DFT results

| compound | system | theory | remark | log10(k$_{rev}$/s⁻¹) with zero-point energy correction at 125 °C | log10(k$_{rev}$/s⁻¹) with zero-point energy correction at 400 °C |
|---|---|---|---|---|---|
| a Si dangling bond (backed by two O and one Si) near the interface of SiO2 on Si(110) | 1.4 Å into the amorphous SiO2 from interface 1, total charge 0, reaction: Si-H + H2O → Si-OH + H2 | r²SCAN+rVV10 + transition-state theory with a kT/h prefactor | one path at one site in one model; the products have a lower arrangement; not checked against measurements | -8.9 | 0.2 |
| vacant O site near the boundary between non-crystalline HfO$_2$ and non-crystalline InGaZnO$_4$ | 0.7 Å into the amorphous HfO2 from interface 2, total charge 0, reaction: the O vacancy + H2 → 2 H on its cations | r²SCAN+rVV10 + transition-state theory with a kT/h prefactor | one path at one site in one model; a lower spin state wasn't relaxed; not checked against measurements | 2.8 | 7.2 |
| host Al-O bond close to the interface of an amorphous Al$_2$O$_3$ film on amorphous InGaZn$_4$O$_7$ | 0.9 Å into the amorphous Al2O3 from interface 1, total charge 0, reaction: Al-O + H2 → Al-H + H-O | HISS + transition-state theory with a kT/h prefactor | one path at one site in one model; not checked against measurements | 7.8 | 10.1 |
| a Ga dangling bond (backed by three N) near the interface of SiO2 on the polar faces of Al0.25Ga0.75N | 0.6 Å into the Al0.25Ga0.75N from interface 1, the metal face, (0001), of Al0.25Ga0.75N against SiO2, total charge 0, reaction: among the atoms of Ga• + HF, a step that breaks O-H and forms O-H | HISS + transition-state theory with a kT/h prefactor | one path at one site in one model; a more direct path may be much lower; not checked against measurements | 3.7 | 7.7 |
| N dangling bond (backed by two Si) near the interface of Si$_3$N$_4$ on Si(001) | 4.4 Å into the amorphous Si3N4 from interface 1, total charge 0, reaction: N• + H2 → N-H + H | LC-ωPBE + transition-state theory with a kT/h prefactor | one path at one site in one model; the products have a lower arrangement; not checked against measurements | 4.8 | 8.3 |
| Si dangling bond back-bonded to three C atoms near the interface of SiO$_2$ on the polar faces of 4H-SiC (model 3) | 0.6 Å into the 4H-SiC from interface 1, the Si face, (0001), of 4H-SiC against SiO2, total charge +1, reaction: Si-H + H on an anion → bare Si + H2 | HISS + transition-state theory with a kT/h prefactor | one path at one site in one model; the same calculation in HSE06 missed its lab check | 6.2 | 9.1 |
| V_N near the Si$_3$N$_4$/GaN interface on the polar faces of GaN | 1.2 Å into the amorphous Si3N4 from interface 1, the Ga face, (0001), of GaN against Si3N4, total charge +2, reaction: H in the N vacancy → the vacancy + H on a nearby anion | HISS + transition-state theory with a kT/h prefactor | one path at one site in one model; a higher saddle may be missing; more than one step, with one saddle converged; the products have a lower arrangement; not checked against measurements | -17.0 | -4.5 |
| a Si dangling bond (backed by two N and one O) near the interface of Si2N2O on Si(001) | 3.5 Å into the amorphous Si2N2O from interface 1, total charge 0, reaction: Si-H + HF → Si-F + H2 | HSE06 + transition-state theory with a kT/h prefactor | one path at one site in one model; the products have a lower arrangement; not checked against measurements | -10.3 | -0.6 |
| O vacancy near the interface of SiO$_2$ on Si$_{0.75}$Ge$_{0.25}$(001) strained to Si | 0.9 Å into the Si0.75Ge0.25 from interface 1, total charge 0, reaction: Si-Si + H2 → Si-H + H-Si | HSE06 + transition-state theory with a kT/h prefactor | one path at one site in one model; not checked against measurements | -12.3 | -1.8 |
| Ga dangling bond (back-bonds to two As and one O) near Al$_2$O$_3$ on In$_{0.5}$Ga$_{0.5}$As(001) with a cation-terminated surface | 0.5 Å into the In0.5Ga0.5As from interface 2, the lower cation-terminated (001) face of In0.5Ga0.5As against Al2O3, total charge 0, reaction: among the atoms of Ga• + HF, a step that breaks In-As, In-F, Al-O and O-H and forms Ga-F, In-H and Al-F | r²SCAN + transition-state theory with a kT/h prefactor | one path at one site in one model; a more direct path may be much lower; the products have a lower arrangement; not checked against measurements | 10.0 | 11.4 |
| a regular Hf-O bond near the interface of monoclinic HfO2(001) on amorphous SiO2 | 0.3 Å into the monoclinic HfO2 from interface 1, total charge 0, reaction: Hf-O + HF → Hf-F + H-O | r²SCAN+rVV10 + transition-state theory with a kT/h prefactor | one path at one site in one model; the bonds that change differ from those named; not checked against measurements | 10.0 | 11.4 |
| near-interface Ga dangling bond with three N back-bonds at Al$_2$O$_3$/Al$_{0.25}$Ga$_{0.75}$N(0001) | 0.9 Å into the Al0.25Ga0.75N from interface 1, the Ga face, (0001), of Al0.25Ga0.75N against Al2O3, total charge 0, reaction: Ga-H + HF → Ga-F + H2 | r²SCAN + transition-state theory with a kT/h prefactor | one path at one site in one model; an end point may not be fully relaxed; the products have a lower arrangement; not checked against measurements | 2.2 | 6.8 |
| a Si dangling bond (backed by three Si) near the interface of HfO2 on Si(001) | 0.7 Å into the Si from interface 2, the lower (001) face of Si against HfO2, total charge 0, reaction: Si• + HCl → Si-Cl + H | r²SCAN+rVV10 + transition-state theory with a kT/h prefactor | one path at one site in one model; the released atom ends up bonded, not free; the products have a lower arrangement; not checked against measurements | 0.6 | 5.8 |
| an O vacancy near the interface of amorphous HfO2 on amorphous In2O3 | 2.4 Å into the amorphous In2O3 from interface 1, total charge 0, reaction: the O vacancy + H2 → 2 H on its cations | r²SCAN+rVV10 + transition-state theory with a kT/h prefactor | one path at one site in one model; a route with other bond changes is lower; may include a change elsewhere in the stack; not checked against measurements | 1.2 | 6.2 |
| dangling bond on an In atom bonded to two P and one O, close to the interface of In-terminated InP(001) with HfO$_2$ | 0.9 Å into the InP from interface 2, the lower cation-terminated (001) face of InP against HfO2, total charge +1, reaction: In-H + H on an anion → bare In + H2 | HSE06 + transition-state theory with a kT/h prefactor | one path at one site in one model; not checked against measurements | 3.7 | 7.7 |
| oxygen vacancy near the interface between a HfO$_2$/SiO$_2$ stack and Si$_{0.75}$Ge$_{0.25}$(001) strained to the silicon lattice | 2.6 Å into the amorphous SiO2 from interface 1, the upper (001) face of Si0.75Ge0.25 against SiO2, total charge 0, reaction: among the atoms of Si-Si + H2, a step that breaks H-H and forms Hf-O, Si-H and Si-H | RPBE + transition-state theory with a kT/h prefactor | one path at one site in one model; a more direct path may be much lower; not checked against measurements | -31.4 | -13.1 |
| an N dangling bond (backed by two Si) near the interface of Si3N4 on the polar faces of Al0.25Ga0.75N | 1.8 Å into the amorphous Si3N4 from interface 2, the N face, (000-1), of Al0.25Ga0.75N against Si3N4, total charge 0, reaction: among the atoms of N• + H2, a step that breaks N-H and N-H and forms N-Si, N-H and Si-H | HSE06 + transition-state theory with a kT/h prefactor | one path at one site in one model; a more direct path may be much lower; the dangling bond's spin starts on another atom; more than one step, with one saddle converged; the products have a lower arrangement; not checked against measurements | 10.3 | 11.6 |
| oxygen vacancy (V_O) close to the interface between amorphous SiO$_2$ and amorphous InGaZnO$_4$ (model 2) | 1.3 Å into the amorphous InGaZnO4 from interface 2, total charge +1, reaction: H in the O vacancy → the vacancy + H on a nearby anion | HISS + transition-state theory with a kT/h prefactor | one path at one site in one model; the products have a lower arrangement; not checked against measurements | 6.5 | 9.3 |
| an O vacancy near the interface of amorphous Al2O3 on amorphous In3GaZn2O8 | 6.6 Å into the amorphous In3GaZn2O8 from interface 2, total charge 0, reaction: the O vacancy + H2 → 2 H on its cations | HISS + transition-state theory with a kT/h prefactor | one path at one site in one model; the H2 is bound to the site; an end point may not be fully relaxed; may include a change elsewhere in the stack; more than one step, with one saddle converged; not checked against measurements | -3.8 | 3.3 |
| vacant O site near the boundary between non-crystalline Al$_2$O$_3$ and non-crystalline InGa$_3$Zn$_2$O$_8$ | 0.3 Å into the amorphous InGa3Zn2O8 from interface 1, total charge 0, reaction: the O vacancy + H2 → 2 H on its cations | HSE06 + transition-state theory with a kT/h prefactor | one path at one site in one model; the products have a lower arrangement; not checked against measurements | 4.2 | 8.0 |
| a regular O atom near the interface of amorphous Al2O3 on amorphous InGaZnO4 | 3.9 Å into the amorphous InGaZnO4 from interface 2, total charge +1, reaction: O-H → H on another O, sought towards the channel's middle | HSE06 + transition-state theory with a kT/h prefactor | one path at one site in one model; may include a change elsewhere in the stack; the products have a lower arrangement; not checked against measurements | 4.7 | 8.3 |
| vacant O site near the boundary between non-crystalline Al$_2$O$_3$ and non-crystalline SiO$_2$ | 5.2 Å into the amorphous Al2O3 from interface 1, total charge +1, reaction: H in the O vacancy → the vacancy + H on a nearby anion | HISS + transition-state theory with a kT/h prefactor | one path at one site in one model; the products have a lower arrangement; not checked against measurements | 8.5 | 10.5 |
| vacant O site near the boundary between non-crystalline HfO$_2$ and non-crystalline InGaZn$_4$O$_7$ | 1.8 Å into the amorphous HfO2 from interface 2, total charge +2, reaction: H in the O vacancy + H on a nearby anion → the vacancy + H2 | HSE06 + transition-state theory with a kT/h prefactor | one path at one site in one model; the products have a lower arrangement; not checked against measurements | 5.8 | 8.9 |
| vacant O site near the boundary between non-crystalline HfO$_2$ and non-crystalline InGa$_3$Zn$_2$O$_8$ | 2.6 Å into the amorphous InGa3Zn2O8 from interface 2, total charge +2, reaction: H in the O vacancy + H on a nearby anion → the vacancy + H2 | r²SCAN + transition-state theory with a kT/h prefactor | one path at one site in one model; not checked against measurements | 10.5 | 11.7 |
| Si4O5N2 on Si(001) | Si dangling bond (backed by three Si, a centre of the Pb family) near the interface, 0.9 Å into the Si from interface 1, total charge +1, reaction: among the atoms of Si-H + H in a bond of the channel, a step that breaks Si-H and Si-H and forms Si-Si and H-H | HISS + transition-state theory with a kT/h prefactor | one path at one site in one model; a more direct path may be much lower; the H2 is bound to the site; the end differs between HSE06 and r2SCAN; the same calculation in HSE06 missed its lab check | 9.8 | 11.3 |
| vacant O site near the boundary between non-crystalline HfO$_2$ and non-crystalline In$_3$GaZn$_2$O$_8$ | 1.2 Å into the amorphous HfO2 from interface 2, total charge +1, reaction: H in the O vacancy → the vacancy + H on a nearby anion | HSE06 + transition-state theory with a kT/h prefactor | one path at one site in one model; the products have a lower arrangement; not checked against measurements | 9.2 | 11.0 |
| interface of SiO$_2$ on Si$_{0.5}$Ge$_{0.5}$(001) (strained to match Si) with a nearby Si dangling bond whose three back bonds go to Ge, O and Si | 0.7 Å into the Si0.5Ge0.5 from interface 2, total charge +1, reaction: Si-H → bare Si + H in a nearby bond | r²SCAN + transition-state theory with a kT/h prefactor | one path at one site in one model; the products have a lower arrangement; the same calculation in HSE06 missed its lab check | 10.8 | 11.9 |
| a Ga dangling bond (backed by two As and one O) near the interface of Al2O3 on Ga-terminated GaAs(001) | 0.5 Å into the GaAs from interface 2, the lower cation-terminated (001) face of GaAs against Al2O3, total charge 0, reaction: Ga• + NH3 → Ga-NH2 + H | r²SCAN + transition-state theory with a kT/h prefactor | one path at one site in one model; the released atom ends up bonded, not free; not checked against measurements | 8.5 | 10.5 |
| a Si dangling bond (backed by two Si and one O) near the interface of HfO2/SiO2 on Si(001) | 0.5 Å into the Si from interface 4, the lower (001) face of Si against SiO2, total charge 0, reaction: Si• + H2O → Si-OH + H | HISS + transition-state theory with a kT/h prefactor | one path at one site in one model; the released atom ends up bonded, not free; not checked against measurements | -8.1 | 0.7 |
| Ge dangling bond back-bonded to three Ge atoms near the Al$_2$O$_3$/Ge(001) interface | 0.7 Å into the Ge from interface 1, the upper (001) face of Ge against Al2O3, total charge +1, reaction: Ge-H + H on an anion → bare Ge + H2 | r²SCAN + transition-state theory with a kT/h prefactor | one path at one site in one model; an end point may not be fully relaxed; not checked against measurements | -4.7 | 2.7 |
| V_O near the interface of an amorphous Al$_2$O$_3$ layer on bixbyite In$_2$O$_3$(001) | 0.0 Å into the amorphous Al2O3 from interface 2, total charge +1, reaction: H in the O vacancy → the vacancy + H on a nearby anion | HISS + transition-state theory with a kT/h prefactor | one path at one site in one model; the products have a lower arrangement; not checked against measurements | 0.8 | 6.0 |